LiBeN in P21/c was studied in HSE06, where its formation energy equals -0.92 eV/atom.

Within r2SCAN, NaAg3S2 in Fd-3m is found to have a formation energy of -0.47 eV/atom.

Within HSE06, AgTeCl5F in I4mm (remark: doubtful: it includes the strain energy of another functional's geometry) is found to have a formation energy of -0.65 eV/atom.

Within PET-OMat-S+D3(BJ) (machine-learned potential), HfSSe in Cm is found to have a formation energy of -1.52 eV/atom.

Within MACE-MPA-0+D3(BJ) (machine-learned potential), a sheet of In2S2Se in R-3m (thickness 1 layer) is found to have a formation energy of -0.56 eV/atom.

Within PBEsol, Co4NiAl5 in P4/mmm is found to have a formation energy of -0.62 eV/atom.

Within HSE06, Sr6RhSb2 in P-62m (remark: doubtful: it includes the strain energy of another functional's geometry) is found to have a formation energy of -0.69 eV/atom.

Ba8Sr3CaN4Bi4 in I4/mmm was studied in SevenNet-0 (machine-learned potential), where its formation energy equals -0.82 eV/atom.

Within N12, Ca2AlGaO5 in P1 (remark: doubtful: it includes the strain energy of another functional's geometry) is found to have a formation energy of -2.70 eV/atom.

Within MACE-MPA-0 (machine-learned potential), PbAl2ZrO6 in P-3m1 is found to have a formation energy of -2.64 eV/atom.

NbVW2Ti4C8 in C2/m was studied in MACE-MPA-0 (machine-learned potential), where its formation energy equals -0.60 eV/atom.

Zn3Sn5O8 in P4mm was studied in HSE06 (remark: doubtful: it includes the strain energy of another functional's geometry), where its formation energy equals -1.16 eV/atom.